α-cristobalite SiO2(101) with 4.9 single silanols per nm², then modified (added HCl: 0.6 per nm²), recoil ejection of Cl from the surface, Cl atom 1.59 Å below the topmost atom, with 1 Cl-Si bond to the surface, recoil along the outward surface normal, 1.63 nm² cell, 0 K by r2SCAN+rVV10 on r2SCAN geometries (remark: not checked against measurements) → energy required to fully detach neutral Cl without re-optimisation of any atomic positions 5.18 eV